Simulation summary

Compound & Space group & Case & Method & Result \\
\hline
N$_{6}$Nb$_{3}$TaTi$_{2}$ & Cm & +2.4% biaxial strain in the (100) plane & PBE & unit-cell edge length a 13.34 Å; b 3.153 Å; length of lattice vector c 6.340 Å; mass per unit volume 8.173 g/cm3; average nearest-neighbor distance ⟨d$_{NN}$⟩ 2.143 Å; shortest bond length from Ta to its first coordination sphere 2.116 Å \\
AlGa$_{3}$N$_{3}$Sb & P3m1 & - & rev-vdW-DF2 & formation energy from the elements -0.6 eV atom⁻¹ \\
GeSi$_{7}$ & P3m1 & - & HSE06 & computed minimum direct band gap 1.779 eV \\
Al$_{4}$AsPSb$_{2}$ & Pmm2 & at 2 GPa & PBE & computed minimum direct band gap 0.643 eV \\
GaRbTe$_{2}$ & P6$_{3}$/mmc & - & PBEsol & lowest zone-center optical phonon frequency (negative if imaginary) 25.87 cm-1 \\
AlInSb$_{2}$ & Ima2 & - & LDA & atomic volume 31 Å3/atom \\
B$_{2}$NP & P3m1 & - & GW (G₀W₀@PBE) & computed band gap 1.3 eV \\
ZrTaSi4 & Pmma & - & SevenNet-0 (machine-learned potential) & atomic volume 16 Å3/atom \\
HfN$_{4}$Nb$_{3}$ & C2/m & - & PET-OMat-S (machine-learned potential) & G$_{H}$ 159.4 GPa; E$_{Hill}$ 406.9 GPa; ω$_{max}$(Γ) of the simulation cell 641.0 cm-1; ΔE relative to the Imm2 configuration -1.600 meV atom⁻¹; Poisson's ratio (Voigt–Reuss–Hill average) 0.276; aggregate compressional wave velocity V$_{P}$ 7.330 km/s \\
HfLi$_{8}$O$_{6}$ & R-3 & - & PBE & electron effective mass 1.57 m_0 \\
AlGa$_{3}$N$_{4}$ & Cm & -1% biaxial strain in the (001) plane & PBE & atomic volume 11 Å3/atom \\
HfSnS2Se2 & P3m1 & -3% biaxial strain in the (0001) plane & PBEsol & direction-averaged hole mass m$_{h}$ (harmonic mean) 0.364 m_0 \\
SrC2N2S2 & C2/c & -1% biaxial strain in the (001) plane & r2SCAN & distance from S to its farthest first-shell neighbor 1.617 Å; strain perpendicular to the (001) plane 0.606 % \\
H$_{4}$KN$_{2}$Na & Pm & at 4.5 GPa & PW91 & electron effective mass 0.41 m_0 \\
Al$_{3}$As$_{4}$B & Amm2 & - & LDA & computed band gap 0.4 eV \\
AlAs$_{3}$In$_{4}$N$_{2}$ & R3m & - & PET-OMAD-S (machine-learned potential) & elastic modulus C$_{11}$ 49.27 GPa; elastic modulus C$_{12}$ 98.71 GPa; elastic modulus C$_{13}$ 52.91 GPa; elastic modulus C$_{33}$ 153.8 GPa; elastic modulus C$_{44}$ 19.99 GPa \\